Simulation summary

| formula | space group | system | functional | remark | principal ²⁹Si hyperfine value (smallest in size) [MHz] | principal ²⁹Si hyperfine value (middle in size) [MHz] | principal ²⁹Si hyperfine value (largest in size) [MHz] |
|---|---|---|---|---|---|---|---|
| 4H-silicon carbide | P63mc | Si vacancy neighboring a F interstitial defect, 4H polytype, charge 0, spin 3/2, on the hexagonal site of Si, about Cs symmetry, nucleus: Si with 4 C at 1.83 to 1.90 Å, 1.83 Å from the atom with the most spin, mean of 4 alike | HSE06 | a state with opposed spins is lower; not HSE06's ground state; the isotropic part lacks core polarization | 11.5 | 11.7 | 12.1 |
| diamond cubic Si | Fd-3m | interstitial C, charge -1, spin 1/2, about Cs symmetry, nucleus: Si with 4 Si at 2.37 to 2.44 Å, 3.36 Å from the atom with the most spin | HSE06 | the isotropic part lacks core polarization | -56.4 | -62.4 | -65.4 |